Simulation summary

When a Ga atom (neighbours O at 1.81, 1.81, 1.83 and 1.94 Å; nearest metal Zn at 2.79 Å; 2.73 Å from the defect) at an O vacancy (charge +2; the missing O was bonded to 2 Ga and 1 Zn; nearest metals Zn at 1.6 Å, Ga at 2.4 Å, Ga at 2.7 Å, Zn at 3.5 Å and Ga at 3.5 Å) in amorphous In-Ga-Zn oxide (In:Ga:Zn = 2:3:1) is calculated with LAK ΔSCF on r2SCAN geometries (remark: not checked against measurements; a learned potential made the glass; without the cell's charged background, about 0.2 eV higher per unit of positive charge), the core-electron binding energy shift ΔCEBE of Ga 2p from the Ga mean in the defect-free film is 0.18 eV.